DFT results

At the PBE+D3(BJ) level, InVP2Br2 (P-6m2) (+1% biaxial strain in the (0001) plane, other dimensions held) shows a mean nearest-neighbor separation of 2.604 Å, a shortest bond length from In to its first coordination sphere of 2.925 Å and a d_max from In to its first coordination shell of 2.925 Å.

At the DFT-PBE level, CdNiPCl (I-4m2) (on the lattice of MgNiPCl) shows a mean nearest-neighbor separation of 2.397 Å and a ⟨d⟩ from the Cd site to its 5 NNs of 2.487 Å.

According to DFT-PBEsol, orthorhombic Ag3Cu2NiPb2 (Amm2, No. 38) (with the lattice vectors of Ag3Cu2NiSn2) has a mean nearest-neighbor separation of 2.673 Å and a ⟨d⟩ from the Pb site to its 12 NNs of 2.860 Å.

At the DFT-PBE level, LaMn2Ge2 (I4/mmm) (+1.12% shear strain between [001] and [100]) shows a mean nearest-neighbor separation of 2.590 Å, a shortest bond length from La to its first coordination sphere of 3.187 Å and a d_max from La to its first coordination shell of 3.466 Å.

According to DFT-PBEsol, a two-dimensional structure of MoTe4W (biaxial in-plane strain ε = +2%) has a mean nearest-neighbor separation of 2.727 Å, a separation of the outermost nuclei along the surface normal of 3.568 Å, a shortest bond length from W to its first coordination sphere of 2.728 Å and a d_max from W to its first coordination shell of 2.731 Å.

According to DFT (LDA), rock-salt niobium monocarbide (Fm-3m, No. 225) (with the lattice vectors of NbN) has a mean nearest-neighbor separation of 2.179 Å and a ⟨d⟩ from the C site to its 6 NNs of 2.179 Å.

In the lab, Cu (Fm-3m) shows a = 3.615 Å (fcc). According to DFT-PBE, Cu (Fm-3m) has a mean nearest-neighbor separation of 2.568 Å, a unit cell dimension a of 3.632 Å and a ⟨d⟩ from the Cu site to its 12 NNs of 2.568 Å.

At the DFT-PBEsol level, FeNiB (Ima2) (+2.4% uniaxial strain along [010], other dimensions held) shows a mean nearest-neighbor separation of 2.118 Å, a shortest bond length from Fe to its first coordination sphere of 2.137 Å and a d_max from Fe to its first coordination shell of 2.710 Å.